{"formula": "clean monoclinic HfO2(-111) substrate after W(CO)6 adsorption", "case": "0.76 intact molecules per nm²", "xc": "r2SCAN+rVV10", "deformation energy of the surface [eV]": 1.67, "E(adsorbate in adsorbed geometry) − E(relaxed free adsorbate) [eV]": 2.27, "interaction energy between the deformed adsorbate and the deformed surface [eV]": -5.46, "nonlocal dispersion contribution to the adsorption energy [eV]": -0.66}
{"formula": "the gas-phase dissociation WH2F2⁺ → WH2F + F⁺", "xc": "ωB97M-V//ωB97X-D3(BJ)", "remark": "not checked against measurements", "reaction energy for dissociation at 0 K [eV]": 14.94}
{"formula": "initially bare NiSi(010) surface (Pnma, shortest axis b) at an adsorbed H coverage of 21.3 nm⁻²", "case": "1.13 nm² slab cell", "xc": "r2SCAN+rVV10", "remark": "a rebuilt layer, which a real surface needn't reach; from a provisional projection; the starting surface has a lower form", "average ICOHP of the intact Si–Ni back bonds before surface modification (lifted surface Si bonded to 4 added H) [eV]": -2.39, "average ICOHP(Si–Ni) after modification over the back bonds that remain intact for a lifted surface Si bound to 4 added H [eV]": -1.77}
{"formula": "Si(001)-(2×1) with SB steps having rebonded edges and H passivation away from the reaction site", "case": "reaction PH2* + H* → PH* + H2(g) (elimination from an adsorbed fragment; the group's H leaves with the other site's H) at two neighbouring rebonded atoms at a step's foot (Si-PH2 and Si-H), in-plane supercell area 4.73 nm²", "xc": "r2SCAN+rVV10", "remark": "the path's product lies well above the lowest", "change in zero-point energy on reaction to the separated products [eV]": -0.20}